Crystal	Space group	Case	Method	Remark	Defect formation enthalpy ΔH<sub>f</sub> [eV]
Pt<sub>3</sub>SSe<sub>7</sub>Ta	No. 156	V<sub>Pt</sub><sup>0</sup> defect (site 3 of 3), supercell size: 36 atoms, reference: pure elements	DFT-PBE	doubtful: it includes the strain energy of another functional's geometry	2.72